Calculated properties

Task: estimate the MS-B86bl result for CdSnGe2P3As (P1, #1) (remark: doubtful: it includes the strain energy of another functional's geometry).
Answer: enthalpy of formation 0.05 eV atom⁻¹

Q: What does DFT-r2SCAN give for TaNbV2O6 (R3, #146) (ferromagnetic)?
A: The enthalpy of formation is -2.62 eV atom⁻¹.

Q: What does r2SCAN+D3(BJ) give for SnPtS2Te2 (P2/m)?
A: The enthalpy of formation is -0.42 eV atom⁻¹.

Q: What does HSE06+D3(BJ) give for BiSF (P3m1) (remark: doubtful: it includes the strain energy of another functional's geometry)?
A: The enthalpy of formation is -1.30 eV atom⁻¹.

Q: What does DFT (LDA) give for PbSi4C (P3m1, #156)?
A: The enthalpy of formation is 0.29 eV atom⁻¹.

Task: estimate the DFT-r2SCAN result for Ti4Pd3Au (Pm, #6).
Answer: enthalpy of formation -0.50 eV atom⁻¹

Q: What does RPA@r2SCAN give for CuAl (P-6m2)?
A: The enthalpy of formation is -0.01 eV atom⁻¹.
In experiments on CuAl (C2/m), the formation enthalpy is -9.5 kcal/mol (298 K).

Q: What does DFT-HSE06 give for TiMo2Se2Te4 (P3m1, #156) (remark: doubtful: it includes the strain energy of another functional's geometry)?
A: The enthalpy of formation is -0.61 eV atom⁻¹.

Task: estimate the DFT-r2SCAN result for Ti3NbMn4 (Pmmm, #47).
Answer: enthalpy of formation -0.05 eV atom⁻¹

Task: estimate the DFT (LDA) result for C2H6Zn (P21/c, #14) (remark: doubtful: it includes the strain energy of another functional's geometry).
Answer: enthalpy of formation -0.06 eV atom⁻¹

Q: What does DFT-PBEsol give for Ti2N2Te (P-3m1)?
A: The enthalpy of formation is -1.28 eV atom⁻¹.

Task: estimate the DFT-r2SCAN result for HfPdAu6 (C2).
Answer: enthalpy of formation -0.28 eV atom⁻¹